First-principles data

optB86b-vdW gives a bilayer of α-In2Se3 (fourfold side up) on α-In2Se3 (fourfold side down) in AbBcA BaCcB stacking (at -4% biaxial strain, sites lettered from the bottom, anions in capitals) (remark: not checked against measurements; a layer's own planes slip at some shifts, so it may keep its form only by symmetry) an energy of the valence band top measured from the vacuum level above of -4.872 eV and an E$_{CBM}$ w.r.t. the vacuum above the top surface of -4.359 eV.
DFT-LDA gives a 5-layer stack of WS2 in AbA BcB CaC AcA BaB stacking (registry given bottom first, anions in caps) (remark: not checked against measurements) an energy of the valence band top measured from the vacuum level above of -5.229 eV and an E$_{CBM}$ w.r.t. the vacuum above the top surface of -4.288 eV.
r2SCAN+rVV10 gives a 5-layer stack of MoS2 in AbA CaC BcB CbC BcB stacking (registry given bottom first, anions in caps) (remark: not checked against measurements) a valence band maximum at the Γ point with respect to the top-surface vacuum level of -5.490 eV, a proportion of the valence-band-edge state localised in layer 1 from the bottom of 15 %, a proportion of the valence-band-edge state localised in layer 2 from the bottom of 43 %, a proportion of the valence-band-edge state localised in layer 3 from the bottom of 30 %, a proportion of the valence-band-edge state localised in layer 4 from the bottom of 11 % and a proportion of the valence-band-edge state localised in layer 5 from the bottom of 2 %.
HSE06 on r2SCAN+rVV10 geometries gives 3L WSe$_{2}$ (AbA CaC AbA) (registry given bottom first, anions in caps) (remark: not checked against measurements) a valence band maximum at the Γ point with respect to the top-surface vacuum level of -5.330 eV, a proportion of the valence-band-edge state localised in layer 1 from the bottom of 22 %, a proportion of the valence-band-edge state localised in layer 2 from the bottom of 56 %, a proportion of the valence-band-edge state localised in layer 3 from the bottom of 22 %, a CBM at 0.53 of Γ→K vs. vacuum (top surface) of -3.555 eV and a proportion of the conduction-band-edge state localised in layer 1 from the bottom of 23 %.
PBEsol with spin-orbit coupling predicts that a single layer of Ga$_{2}$S$_{3}$ adopting an α-In$_{2}$Se$_{3}$-type lattice (biaxial strain of +4%, optimized from a polar starting geometry, lower metal four-coordinate and upper metal six-coordinate) (remark: not checked against measurements) has a valence-band maximum (VBM) aligned to the vacuum above the slab (at a fraction 0.40 of the Γ→M line) of -7.000 eV and a CBM energy at the Γ point referenced to the top-surface vacuum level of -5.624 eV.
HSE06 on r2SCAN+rVV10 geometries predicts that a 5-layer stack of BN in Ab Ca Bc Cb Ba stacking (registry given bottom first, anions in caps) (remark: not checked against measurements) has a highest valence-band energy minus the top-side vacuum energy, at 0.93 of the way from the Γ point to the K point of -6.530 eV, a proportion of the valence-band-edge state localised in layer 1 from the bottom of 0.00 %, a proportion of the valence-band-edge state localised in layer 2 from the bottom of 5 %, a proportion of the valence-band-edge state localised in layer 3 from the bottom of 43 %, a proportion of the valence-band-edge state localised in layer 4 from the bottom of 46 % and a proportion of the valence-band-edge state localised in layer 5 from the bottom of 6 %.
rev-vdW-DF2 with spin-orbit coupling gives bilayer 3R-MoSe$_{2}$ with stacking sequence AbA-BcB from bottom to top (biaxially strained by +1%, stacking written from the bottom layer up, anion sites capitalized) (remark: not checked against measurements) a valence band maximum at the Γ point with respect to the top-surface vacuum level of -5.300 eV, a proportion of the valence-band-edge state localised in layer 1 from the bottom of 47 %, a proportion of the valence-band-edge state localised in layer 2 from the bottom of 53 %, a CBM at K vs. vacuum (top surface) of -4.221 eV, a proportion of the conduction-band-edge state localised in layer 1 from the bottom of 100 % and a proportion of the conduction-band-edge state localised in layer 2 from the bottom of 0.00 %.